Computed values

Zr2Pt2GaAl in P-6m2 by HISS -> electronic density of states near the Fermi level (within about 0.2 eV) 0.468 states/eV per atom
RbScTeSe in P1 by vdW-DF3-opt1 (remark: doubtful: it includes the strain energy of another functional's geometry) -> formation energy -1.5 eV per atom
Lu₂BiAsO₈ in C2 by PBEsol -> Debye temperature derived from elastic moduli 323.6 K
NbCuNi₆ intermetallic in Cmmm by vdW-DF-cx -> mean atomic volume 11 Å³ per atom
Cs2Li2SeTe in P4mm by PET-MAD-S 1.6 (machine-learned potential) (remark: without LO-TO splitting) -> ω_max(Γ) 319 cm^-1
GaAl3N3As in Cm, at 2 GPa by HSE06 -> mean atomic volume 13 Å³ per atom
ZnAlAsS in R3m, -3.6% biaxial strain in the (0001) plane by MS-B86bl -> calculated direct band gap 1.563 eV
fluorite-type PtSn₂ by r2SCAN+SOC (remark: doubtful) -> electronic density of states near the Fermi level (within about 0.4 eV) 0.387 states/eV per atom